Calculated properties

At the LDA on r2SCAN+rVV10 geometries level, (0001)-oriented wurtzite-type GaN between Ti-terminated TiB2(0001) electrodes at zero bias (idealized single-domain stack with sharp interfaces, film of 8 cation planes, its in-plane lattice imposed on TiB2 (AlB2 prototype)) (remark: not checked against measurements; the electrode is strained by up to 5.2%; carriers spilled into the film in r2SCAN+rVV10, so barriers and fields reflect a pinned band edge, not the interface) shows an electric field across the film thickness (negative when opposing the polarisation) of 4.6 MV/cm.
At the PBEsol on r2SCAN+rVV10 geometries level, a T-phase (P4mm) KNbO3 (001) layer between two grounded Pd (001) contacts (17 cation planes thick, ending in KO, fcc Pd strained to fit the film, abrupt single-domain model) (remark: not checked against measurements) shows an electric field across the film thickness (negative when opposing the polarisation) of -2.1 MV/cm.
At the PBEsol on r2SCAN+rVV10 geometries level, a shorted capacitor of polar (Pca21) Hf0.5Zr0.5O2 (111) between Cu(111) electrodes (6 cation planes thick, ordered alloy, fcc Cu strained to fit the film, abrupt single-domain model, polarization counted from cubic fluorite) (remark: not checked against measurements; the electrode is strained by up to 5.7%) shows an electric field across the film thickness (negative when opposing the polarisation) of -0.8 MV/cm.
At the LDA on r2SCAN+rVV10 geometries level, (0001)-oriented wurtzite-type Al0.67Sc0.33N between Ti-terminated TiB2(0001) electrodes at zero bias (t = 8 cation layers, ordered zigzag chains of minority cations, TiB2 (AlB2 type) strained to film, monodomain, abrupt interfaces) (remark: not checked against measurements; the electrode is strained by up to 6.8%; sensitive to spin) shows an electric field across the film thickness (negative when opposing the polarisation) of 5.6 MV/cm.
According to r2SCAN+rVV10, a short-circuited SrRuO3/PbTiO3/SrRuO3 (001) capacitor with a tetragonal P4mm film and SrO-terminated electrodes (TiO2-terminated film of 17 cation planes, cubic perovskite SrRuO3 electrodes coherently strained to the film, sharp interfaces, monodomain) (remark: not checked against measurements; sensitive to spin; carriers spilled into the film in r2SCAN+rVV10, so barriers and fields reflect a pinned band edge, not the interface) has an electric field across the film thickness (negative when opposing the polarisation) of -4.6 MV/cm.
At the RPBE on r2SCAN+rVV10 geometries level, a zero-bias junction of FE Hf0.5Zr0.5O2(111) (Pca2_1) with W-terminated WN(0001) on both sides (6 cation layers, ordered cation arrangement, NiAs-type WN pseudomorphic to the film, single ferroelectric domain, abrupt junctions, P relative to centrosymmetric cubic fluorite) (remark: not checked against measurements) shows an electric field across the film thickness (negative when opposing the polarisation) of 3.9 MV/cm.
According to LDA on r2SCAN+rVV10 geometries, a wurtzite-type Al0.75Y0.25N(0001) capacitor with Nb-terminated NbN(111) electrodes at zero bias (8-cation-layer film, minority cations ordered in zigzag chains, NaCl-type NbN electrodes strained to the film's lattice, monodomain, sharp interfaces) (remark: not checked against measurements; the electrode is strained by up to 7.4%; an electrode reconstructed) has an electric field across the film thickness (negative when opposing the polarisation) of 1.5 MV/cm.
At the r2SCAN+rVV10 level, a polar o-phase (Pca21) ZrO2 (111) layer between two grounded Ni (111) contacts (monodomain ferroelectric 6 cation layers thick, fcc Ni strained to be commensurate with it, sharp interfaces, zero of polarization at cubic fluorite) (remark: not checked against measurements) shows an electric field across the film thickness (negative when opposing the polarisation) of 0.8 MV/cm.
According to PBEsol on r2SCAN+rVV10 geometries, a T-phase (P4mm) KNbO3 (001) layer between two grounded Al (001) contacts (16 cation planes thick, ending in NbO2 below and KO above, fcc Al strained to fit the film, abrupt single-domain model, polarized toward the top interface) (remark: not checked against measurements; an electrode reconstructed; sensitive to the k-mesh; carriers spilled into the film in r2SCAN+rVV10, so barriers and fields reflect a pinned band edge, not the interface) has an electric field across the film thickness (negative when opposing the polarisation) of 0.3 MV/cm.
At the r2SCAN+rVV10 level, a wurtzite-type AlN(0001) capacitor with Al-terminated NiAl(001) electrodes at zero bias (idealized single-domain stack with sharp interfaces, film of 8 cation planes, its in-plane lattice imposed on NiAl (CsCl prototype)) (remark: not checked against measurements; the electrode is strained by up to 6.0%) shows an electric field across the film thickness (negative when opposing the polarisation) of 5.5 MV/cm.
According to RPBE on r2SCAN+rVV10 geometries, a shorted capacitor of wurtzite GaN (0001) between O-ended IrO2(101) electrodes (8 cation planes thick, rutile IrO2 strained to fit the film, single domain) (remark: not checked against measurements; the electrode is strained by up to 5.6%; an interface reacted) has an electric field across the film thickness (negative when opposing the polarisation) of 3.3 MV/cm.
At the r2SCAN+rVV10 level, a shorted capacitor of polar (Pca21) Hf0.5Zr0.5O2 (001) between Ir(111) electrodes (8 cation planes thick, ordered alloy, fcc Ir strained to fit the film, abrupt single-domain model, polarization counted from cubic fluorite) (remark: not checked against measurements; the electrode is strained by up to 6.7%) shows an electric field across the film thickness (negative when opposing the polarisation) of 0.6 MV/cm.
At the TASK on r2SCAN+rVV10 geometries level, a shorted FeCAP made of (001)-oriented Pca21 Hf0.5Zr0.5O2 and Mo(110) electrodes (8 cation planes thick, ordered alloy, bcc Mo strained to fit the film, abrupt single-domain model, polarization counted from cubic fluorite, with W in place of all the outermost cations and 1 O added for each outermost cation at its top interface, polarized toward the top interface) (remark: not checked against measurements) shows an electric field across the film thickness (negative when opposing the polarisation) of -0.9 MV/cm.
According to LDA on r2SCAN+rVV10 geometries, a shorted capacitor of polar (Pca21) HfO2 (001) between Rh(111) electrodes (8 cation planes thick, fcc Rh strained to fit the film, abrupt single-domain model, polarization counted from cubic fluorite) (remark: not checked against measurements; the electrode is strained by up to 5.8%) has an electric field across the film thickness (negative when opposing the polarisation) of 2.1 MV/cm.
According to r2SCAN+rVV10, a short-circuited SrRuO3/PbZr0.5Ti0.5O3/SrRuO3 (001) capacitor with a tetragonal P4mm film and RuO2-terminated electrodes (17 cation planes thick, ending in PbO, ordered alloy, cubic perovskite SrRuO3 strained to fit the film, abrupt single-domain model) (remark: not checked against measurements; sensitive to spin) has an electric field across the film thickness (negative when opposing the polarisation) of -3.4 MV/cm.
At the PBEsol on r2SCAN+rVV10 geometries level, a shorted FeCAP made of (111)-oriented Pca21 Hf0.5Zr0.5O2 and Ru(0001) electrodes (6 cation planes thick, ordered alloy, hcp Ru strained to fit the film, abrupt single-domain model, polarization counted from cubic fluorite, with 1/4 O removed for each outermost cation at its top interface, polarized toward the top interface) (remark: not checked against measurements) shows an electric field across the film thickness (negative when opposing the polarisation) of 0.4 MV/cm.